Q: What does PET-OMat-S (machine-learned potential) give for ordered ScPt5Si0.5Ge0.5 (No. 139)?
A: The transverse speed of sound in a polycrystal is 2.212 km/s and the elastic Debye temperature is 291.4 K.

Q: What does HSE06 hybrid DFT give for WRuCuNi (No. 47)?
A: The transverse speed of sound in a polycrystal is 2.602 km/s and the elastic Debye temperature is 372.5 K.

Task: estimate the DFT (PBEsol) result for ordered CsKTe0.75Se0.25 (No. 107).
Answer: transverse speed of sound in a polycrystal 1.247 km/s and elastic Debye temperature 118.1 K

Q: What does r2SCAN meta-GGA give for SrCa5HfO8 (No. 71)?
A: The transverse speed of sound in a polycrystal is 4.021 km/s and the elastic Debye temperature is 537.5 K.

Task: estimate the DFT (PBEsol) result for SrZnOTe (No. 36).
Answer: transverse speed of sound in a polycrystal 2.065 km/s and elastic Debye temperature 241.5 K

Task: estimate the GFN1-xTB (tight binding) result for Al6P5As (C2).
Answer: transverse speed of sound in a polycrystal 3.803 km/s and elastic Debye temperature 453.9 K

Task: estimate the PET-OMat-S (machine-learned potential) result for Ti2Ta2Co3RuAl8 (No. 42).
Answer: transverse speed of sound in a polycrystal 3.241 km/s and elastic Debye temperature 435.5 K

Task: estimate the PET-OMAD-S (machine-learned potential) result for Cu2RuPtZn (No. 5).
Answer: transverse speed of sound in a polycrystal 2.130 km/s and elastic Debye temperature 304.1 K

Q: What does PET-OMAD-S (machine-learned potential) give for Ba4Mg4Bi2SbAsH4 (No. 6)?
A: The transverse speed of sound in a polycrystal is 1.936 km/s and the elastic Debye temperature is 220.2 K.

Task: estimate the DFT (PBEsol) result for ordered In0.6Al0.4P0.6Sb0.4 (No. 8).
Answer: transverse speed of sound in a polycrystal 2.570 km/s and elastic Debye temperature 286.5 K

Q: What does PET-OMAD-S (machine-learned potential) give for Lu3In3Te5Se (No. 8)?
A: The transverse speed of sound in a polycrystal is 1.438 km/s and the elastic Debye temperature is 153.5 K.

Task: estimate the SevenNet-0 (machine-learned potential) result for Hf3Ta3Ir10 (No. 10).
Answer: transverse speed of sound in a polycrystal 1.178 km/s and elastic Debye temperature 158.3 K

Task: estimate the r2SCAN meta-GGA result for Be6Mn8Si6O24SeS (No. 195) (remark: not the ground state).
Answer: transverse speed of sound in a polycrystal 3.722 km/s and elastic Debye temperature 536.5 K

Task: estimate the DFT (PBEsol) result for FeIr4Zn (No. 123) (remark: not the ground state).
Answer: transverse speed of sound in a polycrystal 2.772 km/s and elastic Debye temperature 386.3 K

Q: What does PET-OMat-S (machine-learned potential) give for FeCo2PdB4 (No. 2)?
A: The transverse speed of sound in a polycrystal is 3.672 km/s and the elastic Debye temperature is 600.4 K.

Q: What does r2SCAN meta-GGA give for Ta3V3RhNi (No. 146)?
A: The transverse speed of sound in a polycrystal is 2.915 km/s and the elastic Debye temperature is 394.8 K.

Task: estimate the PET-OMAD-S (machine-learned potential) result for Sr2Hg4In2BiSb (No. 8).
Answer: transverse speed of sound in a polycrystal 1.272 km/s and elastic Debye temperature 140.4 K

Task: estimate the r2SCAN meta-GGA result for Cr2Co2Ni3Pt (No. 69) (remark: doubtful).
Answer: transverse speed of sound in a polycrystal 2.628 km/s and elastic Debye temperature 382.8 K

Q: What does r2SCAN meta-GGA give for HfZr5GaSb2 (No. 38)?
A: The transverse speed of sound in a polycrystal is 2.830 km/s and the elastic Debye temperature is 335.4 K.

Q: What does r2SCAN meta-GGA give for ordered FrZn0.5Cd0.5Sb0.75As0.25 (No. 44)?
A: The transverse speed of sound in a polycrystal is 1.512 km/s and the elastic Debye temperature is 147.7 K.

Q: What does PET-MAD-S 1.6 (machine-learned potential) give for TiNb5C2As2 (No. 38)?
A: The transverse speed of sound in a polycrystal is 3.370 km/s and the elastic Debye temperature is 457.8 K.

Task: estimate the PET-MAD-S 1.6 (machine-learned potential) result for InGaAl8As4Sb6 (Pm).
Answer: transverse speed of sound in a polycrystal 2.628 km/s and elastic Debye temperature 289.4 K

Task: estimate the DFT (PBEsol) result for Ba3FeTa2O9 (No. 164).
Answer: transverse speed of sound in a polycrystal 3.129 km/s and elastic Debye temperature 437.0 K

Task: estimate the PET-MAD-S 1.6 (machine-learned potential) result for HfZrTiN2 (Cm).
Answer: transverse speed of sound in a polycrystal 3.713 km/s and elastic Debye temperature 517.5 K